[r2SCAN meta-GGA] Sr2CaTeO6 (P21/c): m_h at 23° to [100] = 7.4 m_e, effective hole mass parallel to b = 9.6 m_e, hole effective mass at 23° from the normal to the ab plane = 12 m_e
[r2SCAN meta-GGA] X2-Lu2SiO5: c-axis hole mass m_h,c = 1.4 m_e
[r2SCAN+U] LuCr4Am3O12 (Pm, No. 6): effective hole mass parallel to b = 6.0 m_e, a-axis hole effective mass = 6.0 m_e
[r2SCAN meta-GGA] Ca5CrN5 (Pbcm, No. 57): c-axis hole mass m_h,c = 3.7 m_e, a-axis hole effective mass = 9.1 m_e
[r2SCAN+rVV10] USb2O6 (C2/m): effective mass of holes at an angle of 19° to [10−1] = 0.63 m_e, effective hole mass parallel to b = 1.2 m_e, effective mass of holes at an angle of 31° to [101] = 1.9 m_e
[r2SCAN meta-GGA] LaRhH4 (Immm, No. 71): a-axis hole effective mass = 0.21 m_e, effective hole mass parallel to b = 2.7 m_e, c-axis hole mass m_h,c = 3.7 m_e
[r2SCAN+rVV10] Cs3Sc2Cl9 (R-3c): hole eff. mass (ab plane) = 3.0 m_e, c-axis hole mass m_h,c = 2.8 m_e
[r2SCAN+rVV10] RbMnPS4 (I4/mcm, No. 140): hole eff. mass (ab plane) = 8.0 m_e, c-axis hole mass m_h,c = 16 m_e
[r2SCAN meta-GGA] KYb(NH2)4 (C2/c, No. 15): m_h at 13° to [100] = 7.3 m_e, hole effective mass at 13° from the normal to the ab plane = 27 m_e, effective hole mass parallel to b = 30 m_e
[r2SCAN+rVV10] K2PuBr2Cl4 (C2/m): a-axis hole effective mass = 2.0 m_e, effective hole mass parallel to b = 8.0 m_e, hole effective mass perpendicular to the ab plane = 41 m_e
[r2SCAN meta-GGA] Tl2TiF6 (P-3m1): hole eff. mass (ab plane) = 1.6 m_e, c-axis hole mass m_h,c = 2.9 m_e
[r2SCAN+rVV10] Ba2AuP3 (P21/c, No. 14): effective mass of holes at an angle of 7° to [10−1] = 0.31 m_e, effective hole mass parallel to b = 0.45 m_e, effective mass of holes at an angle of 30° to [101] = 2.3 m_e
[r2SCAN+U] TlCoGaO4 (Imma, No. 74): a-axis hole effective mass = 1.2 m_e, effective hole mass parallel to b = 5.6 m_e
[r2SCAN meta-GGA] BiScO3 (R3m, No. 160): hole eff. mass (ab plane) = 1.4 m_e, c-axis hole mass m_h,c = 2.9 m_e
[r2SCAN+U] Li7Ni5O12 (C2, No. 5): a-axis hole effective mass = 3.4 m_e, effective hole mass parallel to b = 18 m_e
[r2SCAN+U] Rb2LiCoO4 (Fddd, No. 70): effective hole mass parallel to b = 3.7 m_e, a-axis hole effective mass = 16 m_e
[r2SCAN meta-GGA] ordered Cd0.5Zn0.5F2 (I41/a, No. 88): hole eff. mass (ab plane) = 6.8 m_e, c-axis hole mass m_h,c = 12 m_e
[r2SCAN+rVV10] La2SiCl2 (R-3m, No. 166): hole eff. mass (ab plane) = 1.3 m_e, c-axis hole mass m_h,c = 24 m_e
[r2SCAN+U+rVV10] AgVCl5 (C2/c): hole mass 2° off the c-axis = 0.72 m_e, hole effective mass m_h* at 2° from the (100) normal = 9.1 m_e, effective hole mass parallel to b = 38 m_e
[r2SCAN+U] Rb3CoO3 (P63/m, No. 176): hole eff. mass (ab plane) = 8.8 m_e
[r2SCAN+rVV10] Rh2SeSCl2 (Cm, No. 8): m_h at 19° to [100] = 0.84 m_e, effective hole mass parallel to b = 2.2 m_e, hole effective mass at 19° from the normal to the ab plane = 4.0 m_e
[r2SCAN meta-GGA] beta-Ca2SiO4 (P21/c, No. 14): m_h at 4° to [100] = 5.5 m_e, effective hole mass parallel to b = 13 m_e
[r2SCAN+rVV10] Ba2Ce3Se8 (C2/m, No. 12): m_h at 13° to [100] = 1.8 m_e, effective hole mass parallel to b = 1.9 m_e, hole effective mass at 13° from the normal to the ab plane = 5.5 m_e
[r2SCAN+rVV10] Cs2LiHSe (Amm2, No. 38): c-axis hole mass m_h,c = 2.4 m_e, a-axis hole effective mass = 3.7 m_e, effective hole mass parallel to b = 4.6 m_e
[r2SCAN+rVV10] Cs2YbBr4 (I4/mmm, No. 139): hole eff. mass (ab plane) = 45 m_e
[r2SCAN meta-GGA] Fr2TlF5 (P4/mmm): hole eff. mass (ab plane) = 7.8 m_e
[r2SCAN meta-GGA] NpHfN2Te (P21/m, No. 11): effective hole mass parallel to b = 0.33 m_e, effective mass of holes at an angle of 7° to [101] = 0.92 m_e, effective mass of holes at an angle of 13° to [10−1] = 6.4 m_e
[r2SCAN+rVV10] C12H14N2O (P21): effective hole mass parallel to b = 7.0 m_e
[r2SCAN+U] Co3OF5 (Pmn21, No. 31): effective hole mass parallel to b = 8.8 m_e, c-axis hole mass m_h,c = 37 m_e, a-axis hole effective mass = 48 m_e
[r2SCAN+rVV10] C15H13NO5S (P-1, No. 2): m_h at 4° to [100] = 2.2 m_e, hole effective mass at 4° from the normal to the ac plane = 26 m_e
[r2SCAN+rVV10] Tl2Sc2ZrSe6 (C2/m, No. 12): hole effective mass at 4° from the normal to the ab plane = 0.19 m_e, effective hole mass parallel to b = 0.84 m_e, m_h at 4° to [100] = 1.0 m_e
[r2SCAN+rVV10] C10H14O3 (P21, No. 4): effective hole mass parallel to b = 7.3 m_e, m_h at 3° to [100] = 18 m_e